DFT results

Task: estimate the DFT-PBEsol result for HfPbNa2Se4 [P2/m].
Answer: theoretical density 6.229 g/cm³, mean nearest-neighbour distance 2.799 Å, a-axis length 7.199 Å, unit-cell parameter b 4.001 Å, c 7.274 Å and angle between the a and c axes of the conventional cell 108.0 deg

Q: What does SevenNet-l3i5 (machine-learned potential) give for UCu2P2 [P-3m1] (+2.25% biaxial strain in the (10-10) plane)?
A: The E_strained − E_unstrained is 8.062 meV atom⁻¹ and the average in-plane normal stress (+ tensile, − compressive) is 3.441 GPa.

Q: What does SCAN+rVV10 give for HgLi2SiSe4 [Aem2]?
A: The directionally averaged hole effective mass (harmonic mean) is 1.056 mₑ.

Task: estimate the evGW0@r²SCAN result for Hf2CaBa3S8 [P-3m1].
Answer: computed smallest valence-to-conduction band gap at the same k-point 4.021 eV

Task: estimate the DFT-PBEsol result for tetragonal SnSrO3 (+1.5% biaxial strain in the (001) plane).
Answer: E_strained − E_unstrained 4.599 meV atom⁻¹ and average in-plane normal stress (+ tensile, − compressive) 3.892 GPa

Task: estimate the DFT-PBEsol result for PdRu3Ti8 [P4/mmm].
Answer: lowest optical phonon frequency at Γ (imaginary shown as negative) 57.20 cm-1

Q: What does DFT-r2SCAN give for YCo5 [P6/mmm]?
A: The DOS near E_F (about ±0.2 eV) is 1.246 states/eV per atom, the spin polarization ratio near the Fermi energy is -76.61 % and the highest spin magnetic moment among all atomic sites is 1.785 μ_B.
Measurements on YCo5 (P6/mmm) find an ordered moment of 1.77 μB (CaCu5 type, for Co, 2c site, neutron diffraction).

Q: What does SevenNet-0 (machine-learned potential) give for AgCu4NiSn2 [Pm] (+2% biaxial strain in the (010) plane)?
A: The E_strained − E_unstrained is 3.239 meV atom⁻¹ and the average in-plane normal stress (+ tensile, − compressive) is 1.536 GPa.